Simulation summary

Calculations on the (100) surface of LiBa2ReN4 (P21/m) (ending in 2 N over Ba) with r2SCAN meta-GGA yield a vertical relaxation of surface nitrogen (negative towards the centre of the slab) of -0.16 Å.

Calculations on the (010) surface plane of monoclinic Ga₇BN₈ (Cm) (N-terminated, with Ga₄N₂ beneath, from the bulk band edges) with HSE06 hybrid DFT yield an electron affinity (EA) of 2.70 eV.